1. CaZn5 (P6/mmm, no. 191), (11-20)-oriented single crystal, current direction [0001], completely diffuse boundary scattering at the surfaces: r2SCAN + a Boltzmann size-effect model (remark: not checked against measurements; its bulk resistivity comes from a calculation that missed its lab check) resistivity of a 5 nm wide square wire at 295 K 21.1 uOhm cm, resistivity of a 10 nm wide square wire at 295 K 15.3 uOhm cm, resistivity of a 20 nm wide square wire at 295 K 12.2 uOhm cm
2. Gd-doped rutile TiO2 with 1 Gd replacing Ti and 1 interstitial H per 8 formula units, lowest-energy configuration found, relaxed to zero stress, space group P1, parent rutile axes with a ≤ b: r2SCAN+rVV10 (remark: not checked against measurements; undoped rutile TiO2 comes out much too soft; includes local shifts around the defects) average Ti polar off-centering along a 0.083 Å, average polar displacement of Ti along b 0.059 Å, average polar displacement of Ti along c 0.012 Å
3. methylated amorphous SiO2 (a model of SiOCH), with 2.8 Si-CH3 and 1.4 OH per nm², reaction [C2H3O2]* + Ru(cymene)(chd) → [C2H3O2]Ru(cymene)* + chd (Ru(cymene)(chd) = (1,3-cyclohexadiene)(p-cymene)ruthenium) at a full inhibitor layer of acetic acid (bound by AcOH + OH* → C2H3O2* + H2O; 0.7 per nm²), 1.45 nm² cell, gas at 10 Pa: transition-state theory on rev-vdW-DF2//r2SCAN+rVV10 (remark: not checked against measurements; from a constrained structure, not a true saddle; one patch of a glass that a learned potential made; the constraint may raise the top; the slab may have a lower form; the true top may be higher; with estimated vibrations) lg(r_net / s⁻¹) per site, competing pathways excluded, T = 150 °C -33.4, lg(r_net / s⁻¹) per site, competing pathways excluded, T = 250 °C -27.6, lg(r_net / s⁻¹) per site, competing pathways excluded, T = 350 °C -23.7
4. aluminum nitride, Sr substitutional on Al (Sr_Al), q = -1, defect density 1×10²⁰ cm⁻³, without phonon-carrier scattering, orientational average: PBEsol (partly with r2SCAN force constants) + T-matrix and Boltzmann transport (remark: the same calculation in r2SCAN missed its lab check on dopants that give free carriers; the defect's scattering is probably a little low) phonon thermal conductivity at 300 K with mean free paths limited to 20 nm by boundary scattering 26.5 W/m-K, phonon thermal conductivity at 300 K with mean free paths limited to 100 nm by boundary scattering 51.5 W/m-K, phonon thermal conductivity at 300 K with mean free paths limited to 1000 nm by boundary scattering 74.6 W/m-K
5. RuAl(110) (clean surface), Cl atom (bonded to Al and 2 Ru of the surface; one of 3 alike) of reacted SiMeCl3 (split into CH3Si (on Al and Ru) and 3 × Cl (on Al and Ru)), at a coverage of 1.00/nm²: r2SCAN on r2SCAN+rVV10 geometries (remark: other products may be lower) ground-state QTAIM charge of Cl -0.64 e, final-state partial charge on Cl from Bader analysis, including the charge of the core hole -0.12 e, number of electrons gained by the adsorbate on core-hole formation from Bader analysis, which overestimates the charge transfer 0.58
6. single Mo vacancy in a freestanding 2H-MoSe2 monolayer: r2SCAN+rVV10 with spin–orbit coupling (remark: such values missed their lab check) (+1/0) donor level above the valence band -0.04 eV, donor ionization energy (+1/0) 1.50 eV, defect level ε(+1/0) with respect to the vacuum level -5.52 eV, acceptor ionization energy (0/-1) 0.75 eV, (0/-1) acceptor level below the conduction band 0.72 eV, defect level ε(0/-1) with respect to the vacuum level -4.73 eV
7. SrNi3Ge2 (P63/mmc, no. 194), r2SCAN-optimized geometry: LAK ballistic-limit conductance per cross-sectional area, current crossing the (0001) plane 0.136 ×10¹⁵ S/m², ballistic-limit conductance per cross-sectional area, current crossing the (10-10) plane 0.719 ×10¹⁵ S/m², ballistic-limit conductance per cross-sectional area, current crossing the (11-20) plane 0.700 ×10¹⁵ S/m², ballistic-limit conductance per cross-sectional area, current crossing the (10-11) plane 0.699 ×10¹⁵ S/m²
8. hafnia (P21/c, no. 14), baddeleyite type, a < b < c, β = 100°, shear plane (101), shear direction [010], all other σ_ij = 0: HSE06 on r2SCAN geometries (remark: on a coarse k-mesh that may miss the band edges) band gap at the r2SCAN maximum stress 6.16 eV
9. 4H-silicon carbide, Pt at an interstitial site (Pt_i), spin magnetic moments of 1 and 0 μB in charge states +1 and 0, respectively: DFT (r2SCAN) (remark: such values missed their lab check) Franck–Condon relaxation energy in charge state +1 after a vertical transition from charge state 0 0.37 eV, S_HR in charge state +1, from the geometry of charge state 0 11, effective harmonic phonon energy of the q = +1 potential energy curve in the +1/0 configuration coordinate diagram 27 meV, Franck–Condon relaxation energy in charge state 0 after a vertical transition from charge state +1 0.56 eV, S_HR in charge state 0, from the geometry of charge state +1 12, effective harmonic phonon energy of the q = 0 potential energy curve in the +1/0 configuration coordinate diagram 41 meV
10. amorphous In-Zn-O with In:Zn = 1:3, Zn atom (bonded to 4 O; 3.74 Å from the defect) at interstitial H (charge -1; as a hydroxyl; nearest metals Zn at 2.3 Å, Zn at 2.5 Å, Zn at 2.6 Å, In at 2.7 Å and Zn at 3.0 Å): LAK on r2SCAN geometries (remark: such values missed their lab check; a learned potential made the glass; it may ionize in a larger cell; metals trap two of the electrons, and in HSE06 such forms are almost never as stable as charge +1) zinc-67 quadrupolar coupling C_Q -19.0 MHz
11. gas-phase reaction Fe(EtCp)2 → Fe(EtCp) + EtCp: ωB97M(2)//PBE0-D3(BJ) (remark: not checked against measurements; far from the other functionals; a ground state's spin is unsure) ΔH_diss(298 K) of the bond 624.3 kJ mol⁻¹
12. Ru(0001), with a quarter layer of O in hcp hollows (2×2), Si atom (in H4NSi3; bonded to H and N, and to O and 2 Ru of the surface; one of 2 alike) of reacted trisilylamine (split into H4NSi3 (on O and Ru) and 5 × H (on Ru)), coverage 0.99 per nm²: RPBE ΔSCF on r2SCAN+rVV10 geometries (remark: its lab check passed, but had no case like this; other products may be lower) E_B(Si 2p3/2) (E_F = 0, calibrated to one experimental line) 100.94 eV
13. the reaction cyclo[CH2CH2CHCHCH]* → CpH* + H* on Co/Si-terminated CoSi(100): r2SCAN+rVV10//rev-vdW-DF2 (remark: not checked against measurements; the slab's lower magnetic state isn't used) reaction energy for separately adsorbed reactants and products 0.41 eV
14. PtAl (P213), free-standing 1.69 nm thick (111) film, 24 atomic layers, unlike faces with the top one Pt-terminated and cut 0.87 Å above the next Al layer, 300 K, current along [10-1]: PBEsol + non-self-consistent spin-orbit coupling on rescaled r2SCAN geometries (remark: not checked against measurements) Sharvin conductance per width G_Sh/W at a Fermi-level offset of -0.2 eV 4.08 G₀/nm, Sharvin conductance per width G_Sh/W at a Fermi-level offset of -0.1 eV 4.37 G₀/nm, Sharvin conductance per width G_Sh/W at a Fermi-level offset of +0.1 eV 3.94 G₀/nm, Sharvin conductance per width G_Sh/W at a Fermi-level offset of +0.2 eV 3.35 G₀/nm
15. argutite (germania), B at an interstitial site (B_i): r2SCAN with HSE06 band edges (remark: a lower state may be missing) highest stable charge state 3 e, lower end of the stable charge-state range 0.00 e
16. fluorite calcium fluoride, H at an interstitial site (H_i): r2SCAN with HSE06 band edges (remark: such peaks were too low in GaN) luminescence peak if a centre of charge -1 captures a hole radiatively 3.63 eV
17. a-InGaZnO (In:Ga:Zn = 5:1:6), Zn atom (neighbours O at 1.98, 2.03, 2.08, 2.15 and 2.49 Å; nearest metal Zn at 2.91 Å; 3.92 Å from the defect) at an O vacancy (charge +1; the missing O was bonded to 1 In, 1 Ga and 2 Zn; nearest metals Ga at 1.6 Å, In at 2.1 Å, Zn at 2.2 Å, Zn at 2.9 Å and Zn at 2.9 Å): HSE06 on r2SCAN geometries (remark: a learned potential made the glass; it may ionize in a larger cell; this form is never the stable one in HSE06) s-orbital spin population in the atom's PAW sphere 0.003 electrons, p-orbital spin population in the atom's PAW sphere 0.003 electrons, d contribution to the atomic spin moment inside the PAW sphere 0.002 electrons
18. Au5Sn (R32, no. 155), r2SCAN-optimized geometry: HSE06 + Boltzmann transport with a constant mean free path (remark: the same calculation in r2SCAN missed its lab check; the mean Hall coefficient's sign depends on the scattering that is assumed) normal Hall coefficient at 295 K (low field along a, negative for n-type conduction) 0.670 ×10⁻¹⁰ m³/C, 295 K low-field ordinary Hall coefficient (B along c, electrons negative, holes positive) 0.082 ×10⁻¹⁰ m³/C, directional mean of the ordinary Hall coefficient for ω_cτ ≪ 1 at 295 K (R_H < 0 for electrons) 0.474 ×10⁻¹⁰ m³/C
19. MoCl2* → MoCl* + Cl* on Mo(110) already carrying 6.2 × 10¹⁴ I adatoms/cm², in-plane cell area 1.12 nm²: r2SCAN+rVV10//rev-vdW-DF2 (remark: this method puts whole depositions too far uphill) reaction energy for separately adsorbed reactants and products -0.52 eV
20. Zn-doped polar orthorhombic Hf0.5Zr0.5O2 (Pca2₁) with Zn on 3.12% of cation sites and charge-compensating vacancies on 1.56% of O sites, (111) film, in-plane biaxial strain -2%, a single quasi-random Zr16Hf15ZnO63 configuration: r2SCAN+rVV10 (remark: not checked against measurements) orientationally averaged static dielectric constant, clamped cell 22.3, clamped out-of-plane dielectric constant of the film (static) 23.5, orientationally averaged ε_∞ 4.87, static dielectric constant along the long a axis at fixed strain 19.1, clamped static relative permittivity along b 22.9, static relative permittivity ε_r along the polar c-axis at constant strain 24.8
21. rutile modification of TiO2, (100) film clamped to the lattice of IrO2, space group Pnn2, the ideal rutile cell's axes: PBEsol on r2SCAN+rVV10 geometries (remark: not checked against measurements) average Born effective charge of Ti along the a axis 6.32 e, ⟨Z*_bb⟩ of Ti 6.20 e, mean Z*_cc(Ti) 6.21 e, average Born effective charge of O along the a axis -3.16 e, ⟨Z*_bb⟩ of O -3.10 e, mean Z*_cc(O) -3.11 e
22. silicon, Ta at an interstitial site (Ta_i), charge +2, spin 3/2, about Td symmetry, nucleus: Si with 4 Si at 2.34 to 2.36 Å, 4.83 Å from the atom with the most spin, mean of 4 alike: hybrid DFT (HSE06) (remark: sensitive to the k-mesh) local spin population from Voronoi analysis 0.029 electrons, s-orbital spin population in the atom's PAW sphere 0.003 electrons, p-orbital spin population in the atom's PAW sphere 0.009 electrons, integrated d spin density inside the atomic PAW sphere 0.002 electrons
23. R-type 2L-BN in a sliding-induced stacking transition from Ab Bc to Ab Ca, compressive normal stress of 4 GPa across the layers, letters run bottom to top, capital letters denote anions: DFT-LDA (remark: not checked against measurements) monolayer 2D elastic constant C11 299.1 N/m, monolayer 2D elastic constant C12 70.7 N/m
24. amorphous In-Ga-Zn oxide (In:Ga:Zn = 4:2:3), O atom (bonded to 3 In and 1 Zn; 3.09 Å from the defect) at an O vacancy (charge +2; the missing O was bonded to 2 In and 2 Ga; nearest metals Ga at 2.3 Å, In at 2.3 Å, Ga at 2.6 Å, In at 2.6 Å and In at 3.4 Å): DFT (r2SCAN) (remark: not checked against measurements; a learned potential made the glass; without the cell's charged background, about 0.2 eV higher per unit of positive charge; with the core hole its sign may differ) initial-state contribution to the O 1s binding energy shift from the average over O atoms in the defect-free film 0.01 eV, ΔE_B(O 1s, initial state) with respect to the same site in the defect-free cell 0.22 eV
25. a-InGaZnO4 at a low density of 5.24 g/cm³, O atom (bonded to 2 In and 1 Zn; 2.81 Å from the defect) at an O vacancy (charge +2; the missing O was bonded to 3 In and 1 Zn; nearest metals In at 2.4 Å, In at 2.6 Å, Zn at 2.8 Å, In at 3.2 Å and Zn at 3.3 Å): LAK on r2SCAN geometries (remark: such values missed their lab check; a learned potential made the glass; includes a lasting rearrangement of the glass) C_Q(¹⁷O) 4.60 MHz
26. amorphous Ga-Zn-O with Ga:Zn = 2:1, O atom (bonded to 1 Ga and 2 Zn at 1.87 to 1.93 Å), quenched, defect-free, sample ID 2: DFT (r2SCAN) (remark: such values missed their lab check; a learned potential made the glass) C_Q(¹⁷O) 4.71 MHz, η_Q 0.70
27. Ir(111) with 1.0×10¹⁴ F/cm² on its terrace, etch step *IrF4 + *F → IrF5(g) (the Ir is an adatom, and takes F from the terrace), surface area of 1.02 nm² per cell: rev-vdW-DF2//r2SCAN+rVV10 (remark: not checked against measurements; other bonds change too; the open-shell product is less sure) overall reaction energy to the desorbed products 3.61 eV, desorption energy of the gaseous reaction product 3.27 eV, negative of the adsorption energy of the gaseous product in its most stable adsorbed form found 3.45 eV
28. N on O's site with added H near the interface of amorphous HfO2 on amorphous In3GaZn2O8, 6.4 Å into the amorphous In3GaZn2O8 from interface 1: hybrid DFT (HSE06) (remark: one site in one model; not checked against measurements) H binding energy at fixed charge state q = 0 (free-atom reference, positive = bound) 4.21 eV, E_b(H) at E_F = E_C of a-In3GaZn2O8 (vs. free H atom, E_b > 0 means bound) 3.68 eV
29. Ga2O3 in the amorphous phase, O atom (bonded to 3 Ga; 3.43 Å from the defect) at an O vacancy (charge +2; the missing O was bonded to 3 Ga; nearest metals Ga at 2.4 Å, Ga at 2.4 Å, Ga at 3.0 Å, Ga at 3.2 Å and Ga at 3.5 Å): HSE06 on r2SCAN geometries (remark: such values missed their lab check; a learned potential made the glass; includes a lasting rearrangement of the glass) C_Q(¹⁷O) 6.17 MHz
30. hydroxyl-terminated α-Al2O3(0001) at a bridging OH coverage of 15.3 nm⁻², B atom (bonded to 3 C, and to O of the surface) of intact adsorbed BMe3, at a coverage of 0.73/nm²: PBEsol ΔSCF on r2SCAN+rVV10 geometries (remark: its lab check passed, but had no case like this) E_B(B 1s) (adsorbate-free surface E_vac = 0, calibrated to one experimental line) 193.71 eV
31. amorphous In-Ga-Zn oxide (In:Ga:Zn = 1:2:1), Zn atom (bonded to 5 O; 2.50 Å from the defect) at interstitial H (charge +1; as a hydroxyl; nearest metals Zn at 2.4 Å, Zn at 2.5 Å, Zn at 2.7 Å, Ga at 3.1 Å and Ga at 3.1 Å): DFT (r2SCAN) (remark: not checked against measurements; a learned potential made the glass; without the cell's charged background, about 0.2 eV higher per unit of positive charge; with the core hole its sign may differ) initial-state contribution to the Zn 1s binding energy shift from the average over Zn atoms in the defect-free film -0.11 eV, ΔE_B(Zn 1s, initial state) with respect to the same site in the defect-free cell 0.01 eV
32. 3R-molybdenum disulphide, P substitutional on Mo (P_Mo): DD-RSH-CAM (remark: this method missed its lab check) highest stable charge state 0.00 e, lower end of the stable charge-state range -1 e